Simulation summary

r2SCAN+rVV10 predicts that a freestanding (111)-oriented monoclinic Hf₀.₅Zr₀.₅O₂ (P21/c) thin film with a thickness of 6 cation layers (Hf and Zr in alternate planes, bare, 2 La on Hf sites and 1 O vacancy per 49 Å² cell, dopants in the second cation layer) (remark: not checked against measurements; the k-mesh can miss a band edge) has an IE (dopant-side face) of 6.43 eV, an IP (far surface) of 7.17 eV, an electron affinity Eea of the film face nearer the dopant atoms of 2.47 eV, an electron affinity (E_vac − EC), far face of 3.21 eV and a theoretical energy gap (counting any surface states) of 3.96 eV. rev-vdW-DF2//r2SCAN+rVV10 gives the ligand transfer F* + AlCl(CH3)2 → Cl* + AlF(CH3)2, which hands Cl to a top Zr atom (originally bonded to 5 F and 3 O; already with 1 Cl in place of as many F) on fluorinated monoclinic ZrO2(-111), with 18.0 F per nm² (1.33 nm² cell) (remark: r2SCAN+rVV10 missed its lab check on barriers; a lower path may exist; a more strongly bound state lies off this path; the ligand ends on another atom; the starting surface has a lower form; the surface is metastable, as it has a lower form) an overall barrier height with desorption, max(Ej − Ei) for state j after state i of 1.27 eV. rev-vdW-DF2//r2SCAN+rVV10 predicts that the etch step (*O)2Si(OH)2 + HF(g) + H2O(g) → (*O)SiF(OH)2 + *OH + H2O(g) (HF breaking the Si-O back bond, with H2O as the proton's relay) on a-SiO₂ with 4.1 OH/nm² (Si site with initial Si–O bond lengths of 1.60, 1.63, 1.64 and 1.64 Å, cell area 1.45 nm²) (remark: r2SCAN+rVV10 missed its lab check on barriers; a better way to the gas may need less; one patch of a glass that a learned potential made; one site of one small amorphous model; the surface is metastable, as it has a lower form) has an overall barrier height with desorption, max(Ej − Ei) for state j after state i of 0.95 eV. rev-vdW-DF2 gives the reaction CH2NH* → CH2N* + H* on Al/Ru-terminated RuAl(110) (remark: this method missed its lab check) an energy barrier for the surface reaction from the adsorbed initial state of 0.62 eV and an energy of the activated complex relative to the reactant in the gas phase of -1.31 eV.